Calculated properties

With DFT-PBEsol, we obtain for FePdCu₂ [I4̄m2] an orbital moment of the most magnetic element of 0.084 μB, a shear modulus (Hill average) of 61.16 GPa, a Young's modulus (Hill average) of 164.8 GPa, an elastic constant C11 of 218.1 GPa, an elastic constant C12 of 165.7 GPa and an elastic constant C13 of 154.0 GPa.
With DFT-r2SCAN, we obtain for Co3PtNi4 [Cm] (remark: doubtful: it includes the strain energy of another functional's geometry) an energy of formation of -0.01 eV per atom.
Calculations on magnesium metasilicate post-perovskite [Cmcm] ((001)-plane biaxial strain: -1%) with SCAN+rVV10 yield a reflectance at 589 nm of 7.602 %, a refractive index at 589 nm of 1.761, an extinction coefficient at 589 nm of 0.000, a refractive index at 193 nm of 1.968 and an extinction coefficient at 193 nm of 0.042. In experiments on unstrained MgSiO3 (enstatite), the refractive index is 1.66 (at 589 nm, single listed value).
With MACE-MPA-0 (machine-learned potential), we obtain for LiMgPtPb [F4̄3m] a bulk modulus of 68 GPa.
With rev-vdW-DF2, we obtain for SiSb₂Te₄ [R3̄m] (ordered R3̄m structure with 20% unlike-atom pairs) an energy of formation of -0.02 eV per atom.
Calculations on Cu5In2 [Cccm] (on the lattice of Ag5In2) with DFT (LDA) (remark: doubtful: a control may not isolate what it is meant to, or may not be quite as described) yield a density of states within about 0.4 eV of the Fermi level of 0.358 states/eV per atom.
With SOGGA, we obtain for AlGaO₃ [C2/c] ((001)-plane biaxial strain: +0.8%) a hole mass (harmonic mean over directions) of 2.015 m_e.
With SevenNet-0+D3(BJ) (machine-learned potential), we obtain for HoSCl [Pmmn] a volume of 25.5 Å³ per atom.
With DFT-PBEsol, we obtain for NaScAg₂Cl₆ [R3] (at p = 6 GPa) a lattice constant a of 6.503 Å, a lattice constant c of 16.73 Å, a density of 4.035 g/cm³ and a mean distance to the nearest neighbour of 2.459 Å.
Calculations on Ti3Cr2C2N3 [I4mm] (at 12 GPa) with DFT-HSE06 yield a largest spin moment on one atom of 2.648 μB.
With DFT-r2SCAN, we obtain for Ag₂HgSnS₂Se₂ [P1] (ordered P1 structure with 67% unlike-atom pairs) an energy of formation of -0.27 eV per atom.
With DFT-PBEsol, we obtain for Pb₄SnSeTe₄ [I4/mmm] an energy of formation of -0.36 eV per atom.
Calculations on CsKNaYCl₆ [F4̄3m] (in the unit cell of CsRbNaYCl₆) with DFT-PBEsol yield a calculated band gap of 5.02 eV.
Calculations on Pb5SSe4 [C2/m] (+2% biaxial strain in the (001) plane, other dimensions held) with DFT-HSE06 yield a calculated band gap of 0.85 eV.
Calculations on CdSe [Fm-3m] (+1.8% shear strain between [110] and [001]) with HSEsol yield an energy relative to the unstrained cell of 0.704 meV/atom and a shear stress of 0.573 GPa.
Calculations on CsCdCO₃F [P6̄m2] with PBEsol+D3(BJ) yield an energy of formation of -1.82 eV per atom.